We ran vdW-DF-C09 on HfTiO₄ in Pmn2₁ (external pressure of 2 GPa) and found that its theoretical minimum direct band gap is 2.115 eV. We ran HSE03 on SnSiO4 in Cmmm and found that its theoretical minimum direct band gap is 3.739 eV.